Calculated properties

[LAK] Hf2Zr2CN3 (space group Pmmm): density of states within about 0.2 eV of the Fermi level = 0.290 states/eV per atom
[DFT-r2SCAN] α-SnO (space group P4/nmm), -1% uniaxial strain along [110]: density of states within about 0.2 eV of the Fermi level = 0.031 states/eV per atom
[WC] MoRuNi2 (space group I4/mmm): density of states within about 0.2 eV of the Fermi level = 1.287 states/eV per atom, mean Fermi velocity = 2.600 10⁵ m/s
[LDA (VWN)] MgPd3Pt2 (space group P-3m1), on the lattice of MgPd3Ag2: density of states within about 0.2 eV of the Fermi level = 0.928 states/eV per atom
[rSCAN] ordered Ga0.5In0.5Bi (space group R3m): density of states within about 0.2 eV of the Fermi level = 0.085 states/eV per atom
[DFT-r2SCAN] SrAgCu2 (space group R-3m): density of states within about 0.2 eV of the Fermi level = 0.369 states/eV per atom, mean Fermi velocity = 7.385 10⁵ m/s, Drude plasma energy (mean over directions) = 5.371 eV, Drude plasma energy (in the basal plane) = 6.140 eV, Drude plasma energy (along c) = 3.339 eV, resistivity times mean free path, ρλ (mean over directions) = 14.43 10⁻¹⁶ Ω m²
[rev-vdW-DF2] Hf2TaC3 (space group P-3m1): density of states within about 0.2 eV of the Fermi level = 0.227 states/eV per atom
[DFT-HSE06] GdNi2B2C (space group I4/mmm): density of states within about 0.2 eV of the Fermi level = 0.188 states/eV per atom, spin polarisation near the Fermi level = 21.47 %, largest spin moment on one atom = 7.032 μB